Calculated properties

r2SCAN on HSE06 geometries gives a gold substitutional on zirconium (Au_Zr) in baddeleyite (zirconia) (charge -2, spin 1/2, about C1 symmetry, nucleus: O with 3 Zr at 2.15 to 2.22 Å and 1 Au at 2.22 Å, 2.22 Å from the atom with the most spin) (remark: in a test radical the isotropic part was over 25% off the all-electron value) a ¹⁷O isotropic hyperfine coupling constant of -75.5 MHz and a uniaxial hyperfine constant b of the oxygen-17 nucleus (A∥ = a + 2b) of -20.8 MHz.
DD-r2SCAN gives Mg on Al's site next to a vacancy of Al in wurtzite AlN (space group P63mc) (net spin 2 μB at charge +2 and 1 μB at charge +1, in a metastable form at charge +1) (remark: the same atoms are lower as another defect; one charge is never the lowest (negative U)) a (+2/+1) defect level above the top of the valence band of 1.40 eV and a (+2/+1) defect level below the bottom of the conduction band of 5.24 eV.
HSE06-D3(BJ)//r2SCAN+rVV10 with a ωB97M-V cluster correction gives the reaction O-H* + O-Y(MeCp)2* → (O)2Y(MeCp)* + MeCpH (later ligand exchange; following O-H* + Y(MeCp)3 → O-Y(MeCp)2* + MeCpH; the grafted Y is bonded to one O and one OH of the surface) on amorphous SiO2 with a surface OH density of 4.1 nm⁻² (1.45 nm² cell) (remark: not checked against measurements; one patch of a glass that a learned potential made) an energy of reaction including desorption of the gaseous product of 1.99 eV, a surface reaction energy before desorption of the gaseous product of 0.07 eV and a desorption energy E_des of the gaseous product of 1.92 eV.
r2SCAN molecular dynamics gives the recoil ejection of H from the surface of fully H-terminated Si(110) surface dosed with a further 3.2 H atoms per nm² (kick along the outward normal to the H atom, which has 1 H-Si bond to the surface and is outermost, 1.25 nm² cell at 0 K, one trajectory after a recoil of 4.327 eV) a peak magnitude of the restoring force acting on the H recoil of 2.81 eV/Å, a height gained by the hydrogen atom at the force maximum of 0.89 angstrom, a θ_exit (from the surface normal, as the H comes clear) of 45 °, an E∥ of H as it clears the surface of 0.23 eV, a lattice kinetic energy as the departing H atom clears the slab of 0.08 eV and a max. displacement in the slab as the H gets clear of 0.24 angstrom.
r2SCAN meta-GGA gives Ag at the hcp Ru Σ13 (31-40)[0001] symmetric tilt boundary (one solute atom per 0.83 nm²) (remark: this method missed its lab check) an energy change on moving the solute from a substitutional site in bulk Ru to the most stable segregation site of -1.22 eV.
harmonic transition-state theory on optB88-vdW//rev-vdW-DF2 gives the loss of one H atom from adsorbed CH3CH(CH3)OH to the Ir(111) surface, leaving CH3C(CH3)OH* and H*, at a chlorine precoverage of 7.8 atoms per nm² (1.03 nm² cell) (remark: the same calculation in rev-vdW-DF2 missed its lab check on clean surfaces' barriers; the barrier may be too high, as the path starts above the reactants' lowest state; the search may have missed a lower arrangement of the layer; the barrier may be too low, as DFT didn't follow the whole path; any barrier to entering the layer is left out; may be too fast, as any rise to the separated fragments isn't counted) a base-10 logarithm of the reaction probability per incident gas molecule at 300 °C, if not blocked by the layer of -4.8.
harmonic transition-state theory on RPBE//rev-vdW-DF2 gives the reaction Rh(C2H4)2(acac)* → Rh(C2H4)(acac)* + C2H4* on Rh(111) precovered with 15.9 Zn per nm² (1.57 nm² cell, acac: acetylacetonate) (remark: may be too fast, as any rise to the separated fragments isn't counted; the reactant is unbound in this method, so this means little) a log10(kf/s⁻¹) at 200 °C of 1.1, a log10(kf/s⁻¹) at 300 °C of 3.4 and a log10(kf/s⁻¹) at 400 °C of 5.0.
harmonic transition-state theory on optB88-vdW//rev-vdW-DF2 gives the reaction Al(CH3CH(CH2)CH3)3* → Al(CH3CH(CH2)CH3)2* + CH3CH(CH2)CH3* on Al/Ni-terminated NiAl(110) precovered with 3.0 (EtCp) per nm² (1.64 nm² cell) (remark: the same calculation in rev-vdW-DF2 missed its lab check on clean surfaces' barriers; only an estimate, as no saddle converged; may be too fast, as any rise to the separated fragments isn't counted) a log10(kf/s⁻¹) at 200 °C of -18.2, a log10(kf/s⁻¹) at 300 °C of -13.1, a log10(kf/s⁻¹) at 400 °C of -9.5 and a base-10 logarithm of the reaction probability per incident gas molecule at 300 °C, if not blocked by the layer of -21.7.